DFT results

The etch step (*O)3Si(CH3) + HF(g) + H2O(g) → (*O)3SiF + CH4(g) + H2O(g) (HF replacing CH3, with H2O as the proton's relay) on amorphous SiO2 with 4.1 × 10¹⁴ Si-CH3 groups/cm² (at the Si atom initially coordinated to three O at 1.61, 1.64 and 1.66 Å and one C at 1.84 Å, breaking the 1.84 Å bond, 1.45 nm² supercell) was studied in r2SCAN+rVV10 (remark: not checked against measurements; one patch of a glass that a learned potential made; one site of one small amorphous model), where its co-adsorption energy of the two reactant molecules (negative if bound) equals -1.12 eV.